We ran DFT (r2SCAN) on La2Co2O5 (Ima2) and found that its current spin polarization P (maximized over direction) is 0.0 %, its largest altermagnetic splitting between spin-up and spin-down bands is 0.00 eV, its avg. altermagnetic splitting ΔE<sub>avg</sub> is 0.000 eV and its energy gain of the most stable altermagnetic configuration over the lowest non-altermagnetic one is -14.3 meV per magnetic atom. When marcasite cobalt disulfide is calculated with DFT (r2SCAN), the current spin polarization P (maximized over direction) is 0.0 %, the largest altermagnetic splitting between spin-up and spin-down bands is 0.00 eV, the avg. altermagnetic splitting ΔE<sub>avg</sub> is 0.000 eV and the energy gain of the most stable altermagnetic configuration over the lowest non-altermagnetic one is -63.3 meV per magnetic atom. We ran r²SCAN+U on 4H-strontium manganite and found that its current spin polarization P (maximized over direction) is 0.0 %, its largest altermagnetic splitting between spin-up and spin-down bands is 0.00 eV, its avg. altermagnetic splitting ΔE<sub>avg</sub> is 0.000 eV and its energy gain of the most stable altermagnetic configuration over the lowest non-altermagnetic one is -60.5 meV per magnetic atom. When KCuPdF<sub>6</sub> (#47) is calculated with DFT (r2SCAN), the current spin polarization P (maximized over direction) is 0.0 %, the largest altermagnetic splitting between spin-up and spin-down bands is 0.00 eV and the avg. altermagnetic splitting ΔE<sub>avg</sub> is 0.000 eV. When CsVI3 (P63/mmc) is calculated with r²SCAN+rVV10, the current spin polarization P (maximized over direction) is 0.0 %, the largest altermagnetic splitting between spin-up and spin-down bands is 0.00 eV, the avg. altermagnetic splitting ΔE<sub>avg</sub> is 0.000 eV and the energy gain of the most stable altermagnetic configuration over the lowest non-altermagnetic one is -1.4 meV per magnetic atom. When NbI<sub>3</sub> (niobium triiodide) (#9) is calculated with r²SCAN+rVV10, the current spin polarization P (maximized over direction) is 0.0 %, the largest altermagnetic splitting between spin-up and spin-down bands is 0.00 eV, the avg. altermagnetic splitting ΔE<sub>avg</sub> is 0.000 eV and the energy gain of the most stable altermagnetic configuration over the lowest non-altermagnetic one is -3.8 meV per magnetic atom. When Mn<sub>5</sub>Co<sub>2</sub>PtAs<sub>2</sub> (#131) is calculated with DFT (r2SCAN), the current spin polarization P (maximized over direction) is 14 %, the largest altermagnetic splitting between spin-up and spin-down bands is 0.57 eV, the avg. altermagnetic splitting ΔE<sub>avg</sub> is 0.075 eV and the energy gain of the most stable altermagnetic configuration over the lowest non-altermagnetic one is 16.4 meV per magnetic atom. When HfMnSb<sub>2</sub> (#164) is calculated with DFT (r2SCAN), the current spin polarization P (maximized over direction) is 0.0 %, the largest altermagnetic splitting between spin-up and spin-down bands is 0.00 eV and the avg. altermagnetic splitting ΔE<sub>avg</sub> is 0.000 eV.